Calculated properties

BaMgAsH in P4/nmm | DFT (PBEsol) | static permittivity 16
SnCoIn2 in #216 | BEEF-vdW | density of states within about 0.2 eV of the Fermi level 1.179 states/eV per atom | mean Fermi velocity 3.595 10⁵ m/s
2H-AlCuO2 in #194, biaxially strained by +0.5% in the (10-10) plane | r2SCAN meta-GGA | mean electron mass 0.70 m_e
V4Ti3Nb2 in #164 | HSE06 hybrid DFT | density of states within about 0.2 eV of the Fermi level 0.754 states/eV per atom
Hg2Zn5Se7 in #160 | r2SCAN meta-GGA | volume 25 Å³/atom
NbHfSi2C4 in #156 | r²SCAN-L | reflectance at 589 nm 32.10 % | refractive index at 589 nm 3.223 | extinction coefficient at 589 nm 1.074 | refractive index at 193 nm 2.395 | extinction coefficient at 193 nm 2.428
GaZnTiZr in #119, under biaxial strain of -3.6% in the (001) plane, other dimensions fixed | PET-OMat-S (machine-learned potential) | energy relative to the unstrained cell 33.73 meV/atom | mean in-plane stress, positive in tension -9.393 GPa
LaB4C4 in P-6m2, -1.2% biaxial strain in the (0001) plane | PET-MAD-S 1.6 (machine-learned potential) | volume 13 Å³/atom
InFe6Sb in #123 | HSE06 hybrid DFT | density of states within about 0.2 eV of the Fermi level 0.306 states/eV per atom | spin polarisation near the Fermi level -22.61 % | largest spin moment on one atom 3.046 μB
C16H10ZnN4O2 in #2 | RS-DDH | computed smallest direct gap 4.616 eV
V2TaHfC4 in #12, +3% [100] uniaxial strain | PET-MAD-S 1.6 (machine-learned potential) | volume 10 Å³/atom
C6H11NO2 in #33, 8 GPa | HSE06+D3 | computed band gap 6.3 eV
FeCl2, 2D slab | DFT (PBEsol) | work function 5.3 eV
Ca2KCsP2 in #99 | DFT (PBEsol) | bulk modulus 25 GPa
Ge2H7NS in #9 | r²SCAN+rVV10+SOC | hole mass (harmonic mean over directions) 1.723 m_e
Hf4C2AsSe in #187, biaxially strained by -0.75% in the (0001) plane | SevenNet-0 (machine-learned potential) | volume 16 Å³/atom